{"formula": "Cs4CdHgTe4", "sg": "I222", "xc": "DFT (PBEsol)", "energy of mixing from Cs2CdTe2 and Cs2HgTe2 in the Ibam structure [meV/atom]": 0.513}